{"compound": "bare Ge(100), with buckled dimers (p(2×2))", "system": "band of the twist of CH2 bonded to C and N (mixed with the rock of CH3 bonded to C; 4 modes per cell) at the reacting site after the step Hf(NEtMe)4 → Hf(NEtMe)3* + NEtMe*, 1.3 nm² cell", "method": "rev-vdW-DF2", "remark": "the product may have lower forms", "ω_harm (intensity-weighted mean) [cm⁻¹]": 1277}
{"compound": "clean β-Ga2O3(010) slab", "system": "ordered monolayer of the thiol C18H38S (R-SH → RS* + H*, R = octadecyl, H* on a surface anion), packing density 4.37 molecules/nm², 3 per supercell", "method": "rev-vdW-DF2", "remark": "this kind of calculation missed its lab check; such changes were mostly too negative", "change in work function after coating, taken as the vacuum-level step with band bending neglected [eV]": -1.60}
{"compound": "a-In–Ga–Zn–O with cation ratio In:Ga:Zn = 10:1:1", "system": "O atom (neighbours In at 2.15 Å (which has 5 O), In at 2.15 Å (5 O), In at 2.16 Å (5 O), In at 2.26 Å (6 O)), no defects, quench #5, broadening = 1 eV, energy calibrated to expt. ZnO peak", "method": "r2SCAN with half a core hole", "remark": "not checked against measurements; a learned potential made the glass", "O K-edge XAS peak cross-section (1st of 3 peaks) [Mb]": 1.18, "O K-edge XANES peak height (absolute cross section, 2nd of 3 peaks) [Mb]": 0.80, "peak absorption cross section σ_peak at the oxygen K edge (3rd peak out of 3) [Mb]": 0.86}
{"compound": "the reaction SiH3Cl* → SiH2Cl* + H* on Co/Si-terminated CoSi(100) precovered with 4.3 PF3 per nm²", "system": "1.17 nm² cell", "method": "optB88-vdW//rev-vdW-DF2", "remark": "not checked against measurements; it may split as it lands", "surface reaction energy ΔE, each adsorbate in its own cell [eV]": -0.07}
{"compound": "dissociation of adsorbed Al(N(CH3)2)Cl into adsorbed AlCl and N(CH3)2 on Al-terminated NiAl(100)", "method": "harmonic transition-state theory on rev-vdW-DF2", "remark": "this method missed its lab check on barriers", "log₁₀ of the forward rate constant kf (s⁻¹) at 200 °C": 4.9, "log₁₀ of the forward rate constant kf (s⁻¹) at 300 °C": 6.4, "log₁₀ of the forward rate constant kf (s⁻¹) at 400 °C": 7.5, "log₁₀(k_−1/s⁻¹), reverse step, per site with θ = 1 for each reacting adsorbate, T = 300 °C": 4.7}
{"compound": "H2 (one molecule) on pristine free-standing single-layer 1H-WS2", "method": "HSE06-D3(BJ) on r2SCAN+rVV10 geometries", "remark": "r2SCAN+rVV10 missed its lab check on the few such cases measured; bonds of the sheet break open; one such state, which may not be the lowest", "energy of the dissociatively chemisorbed state relative to the isolated molecule and sheet [eV]": 2.89}
{"compound": "N2* dissociation to 2 N* on CoAl(110) (Al/Co termination, 5.5 Al(CH3)/nm² precoverage)", "system": "lateral cell area: 0.91 nm²", "method": "r2SCAN+rVV10//rev-vdW-DF2", "remark": "not checked against measurements; the slab's lower magnetic state isn't used", "surface reaction energy ΔE, each adsorbate in its own cell [eV]": -0.13}
{"compound": "wurtzite AlN", "space_group": "P63mc", "system": "Ga on Al's site next to a vacancy of N, net spin 0 μB at charge +1 and 1 μB at charge 0", "method": "DD-r2SCAN", "offset ΔQ of the potential energy curve minima for charge states +1 and 0 [amu^½ Å]": 1.96, "maximum atomic displacement between charge states +1 and 0 [Å]": 0.17}
{"compound": "reaction Al(CH3CH(CH2)CH3)I* → AlI* + CH3CH(CH2)CH3* on Al/Cu-terminated η2-CuAl(001) (axes b < c < a)", "method": "optB88-vdW//rev-vdW-DF2", "remark": "this method puts whole depositions too far uphill", "surface reaction energy ΔE, each adsorbate in its own cell [eV]": -0.19}
{"compound": "H2* → 2 H* on N(CH3)2-precovered Mo(321) (3.6 N(CH3)2/nm²)", "system": "lateral cell area: 1.11 nm²", "method": "harmonic transition-state theory on r2SCAN+rVV10//rev-vdW-DF2", "remark": "the same calculation in rev-vdW-DF2 missed its lab check on clean surfaces' barriers", "log₁₀(k_−1/s⁻¹), reverse step, per site with θ = 1 for each reacting adsorbate, T = 300 °C": 0.4, "log10 of the reactive sticking probability at 300 °C, assuming no blocking by the layer": 0.0}
{"compound": "surface step CHCHCHC* + O* → CCHCHC* + OH* on the (111) face of platinum", "method": "rev-vdW-DF2", "remark": "not checked against measurements", "surface reaction energy ΔE, each adsorbate in its own cell [eV]": -0.14}
{"compound": "clean GaN(10-10)", "system": "band of the rock of CH3 bonded to Si (the highest in wavenumber of 3 such; 3 modes per cell) at the reacting site after the step SiMe3(NMe2) → SiMe3* + NMe2*, A_cell = 1.0 nm²", "method": "r2SCAN+rVV10", "remark": "the product may have lower forms", "harmonic wavenumber of the lowest mode in the band [cm⁻¹]": 830, "ν̃_harm of the band's highest-wavenumber component [cm⁻¹]": 858, "harmonic IR band position for out-of-plane polarization [cm⁻¹]": 857, "harmonic frequency for in-plane polarization [cm⁻¹]": 834}
{"compound": "hafnium interstitial in amorphous HfO2", "system": "EF = Eg/2 above the VBM", "method": "PBEsol on r2SCAN geometries", "remark": "not checked against measurements; a learned potential made the glass", "q of the most stable charge state [e]": 4}
{"compound": "diamond cubic Si", "space_group": "Fd-3m", "system": "cobalt interstitial adjacent to a substitutional carbon dopant, μ_tot(q = +1) = 2 μB, μ_tot(q = 0) = 1 μB", "method": "r2SCAN meta-GGA", "remark": "the pair isn't bound at some charges; one charge would lose its carrier to a band; such values missed their lab check", "effective vibrational quantum ħΩ at charge +1 along the generalized coordinate Q between charge states +1 and 0 [meV]": 20, "lattice relaxation energy in charge state 0, starting from the relaxed structure of charge state +1 [eV]": 0.26, "S (q = 0, from the q = +1 geometry)": 10, "effective vibrational quantum ħΩ at charge 0 along the generalized coordinate Q between charge states +1 and 0 [meV]": 25, "0 K emission peak width (FWHM) for capture of a CBM electron by the +1 charge state [eV]": 0.19}
{"compound": "reaction Ir(EtCp)(cod)* → Ir(EtCp)* + cod* on Ir(111) precovered with 0.6 (EtCp) per nm²", "system": "1.61 nm² cell, cod: 1,5-cyclooctadiene", "method": "harmonic transition-state theory on r2SCAN+rVV10//rev-vdW-DF2", "remark": "the same calculation in rev-vdW-DF2 missed its lab check on clean surfaces' barriers; a lower path, on which other bonds change too, may exist; DFT didn't follow the whole path; may be too fast, as any rise to the separated fragments isn't counted", "log₁₀ of the forward rate constant kf (s⁻¹) at 200 °C": -7.1, "log₁₀ of the forward rate constant kf (s⁻¹) at 300 °C": -3.4, "log₁₀ of the forward rate constant kf (s⁻¹) at 400 °C": -0.9, "log10 of the reactive sticking probability at 300 °C, assuming no blocking by the layer": -7.5}
{"compound": "amorphous organosilicate dielectric (SiCOH) containing one -CH3 group per silicon atom (simulated as Si22C22O33H66)", "system": "one Cl2 molecule", "method": "r2SCAN+rVV10", "remark": "not checked against measurements; the glass is a bond-switching model; for the intact gas, which may also react with the glass", "solution energy at the most stable site (relative to the free gas, negative if bound, median of 5 cells) [eV]": -0.43, "incorporation energy with zero-point correction at the most stable site (from the free gas, negative if exothermic, median over 5 cells) [eV]": -0.41}
{"compound": "SiClOCH(CH3)2* dissociation into CH3CH(CH3)O* and SiCl* on the Si/Ti-terminated Ti5Si3(0001) surface", "method": "rev-vdW-DF2", "remark": "not checked against measurements; the program warned about an electronic state", "surface reaction energy ΔE, each adsorbate in its own cell [eV]": -0.65}
{"compound": "amorphous In-Ga oxide (In:Ga = 1:1)", "system": "In atom (bonded to 6 O at 2.01 to 2.56 Å), defect-free, quenched sample 7", "method": "LAK on r2SCAN geometries", "remark": "such values missed their lab check, which had only other elements; a learned potential made the glass", "C_Q (e²qQ/h) of ¹¹⁵In [MHz]": -497}
{"compound": "0.25 ML O(hcp)/Ru(0001)-(2×2)", "system": "C atom (in C6H8Ru; bonded to H, 2 C and Ru; one of 4 alike) of reacted (benzene)(1,3-cyclohexadiene)ruthenium (split into C6H8Ru (on O and Ru) and C6H6 (with no bond to the surface)), coverage = 0.99/nm2", "method": "r2SCAN on r2SCAN+rVV10 geometries", "remark": "other products may be lower", "net Bader charge of the carbon atom in the ground state [e]": -0.16, "C Bader charge (core-hole state, incl. hole charge) [e]": -1.16, "Bader electrons gained by the adsorbate upon core-hole creation (overestimates the charge transfer)": 0.81, "spread of the C 1s initial-state shifts across like atoms (highest minus lowest) [eV]": 0.25}
{"compound": "4H-SiC", "space_group": "P63mc", "system": "C on Si's site next to Cl on C's site, 4H polytype, charge 0, spin 1/2, on the hexagonal site of C and the quasi-cubic site of Si, about Cs symmetry, nucleus: Cl with 3 Si at 2.18 to 2.51 Å, part of the defect, 2.51 Å from the atom with the most spin", "method": "HSE06 hybrid DFT", "remark": "the isotropic part lacks core polarization; in a test radical the isotropic part was over 25% off the all-electron value", "isotropic part of the ³⁵Cl hyperfine interaction [MHz]": 34.8, "³⁵Cl dipolar hyperfine constant T (A∥ = a_iso + 2T) [MHz]": 2.67}
{"compound": "HfO2", "space_group": "Pca2_1", "system": "zirconium substituting for hafnium adjacent to nitrogen substituting for oxygen, charge +3, at a 3-fold site of O, C1 symmetry, local vibrational mode: the 2nd highest of 2, mainly a stretch of O-N", "method": "RPBE at r2SCAN's lattice", "remark": "its lab check passed, but had no case like this; may lie within the host's longitudinal optical band", "harmonic wavenumber ν̃ [cm⁻¹]": 795}
{"compound": "N_ad on IrAl(110) (mixed Al/Ir termination)", "system": "5.9 N/nm² adlayer (3 per cell), weakest-bound atom in its most stable position, in the presence of the other adatoms", "method": "rev-vdW-DF2", "remark": "the layer reconstructs the surface, and other reconstructions may be lower; metastable, as a structure with two adatoms bonded lies lower", "signed vertical distance of N above the clean slab's top atoms [Å]": 1.09, "d_min(N–Al) [Å]": 1.94, "d_min(N–Ir) [Å]": 2.16, "minimum separation between this N and the remaining N adatoms [Å]": 3.14, "net Bader charge of N [e]": -1.50}
{"compound": "a-SiO2 (4.1 OH/nm²)", "system": "band of the Hf-N stretch of N bonded to two C and Hf (mixed with the rock of CH3 bonded to C; the higher in wavenumber of 2 such; one mode per cell) at the reacting site before the step O-H* + (O)2Hf(NEtMe)2* → (O)3Hf(NEtMe)* + HNEtMe (earlier: Hf(NEtMe)4 binds at O-H and loses NEtMe as HNEtMe, then the grafted group loses NEtMe as HNEtMe to another O-H), A_cell = 1.5 nm²", "method": "r2SCAN+rVV10", "remark": "such values missed their lab check in r2SCAN+rVV10; one small patch, and a learned potential made the glass", "band position (harmonic approximation) [cm⁻¹]": 582, "harmonic wavenumber with deuterium substituted for hydrogen [cm⁻¹]": 506}
{"compound": "β-Si3N4(0001) with 6.0 NH2 and 6.0 NH per nm²", "system": "C atom (in C6H18N3Si; bonded to 3 H and N; one of 6 alike) of the adsorbed product of the step N-H* + SiH(NMe2)3 → N-Si(NMe2)3* + H2, coverage 0.67 per nm²", "method": "HSE06 ΔSCF on r2SCAN+rVV10 geometries", "remark": "not checked against measurements; the product may have lower forms", "C 1s core-level shift relative to C bonded to 3 H and N in gas-phase SiH(NMe2)3 [eV]": -1.10}